Computed values

With PET-OMat-S (machine-learned potential), we obtain for PbHg₃Te₄ [Pm3̄m] (remark: doubtful: the cell and its end members may not have kept one structure) an energy of mixing ΔE_mix (reference states: PbTe and HgTe, both in space group Fm3̄m) of 34.83 meV per atom.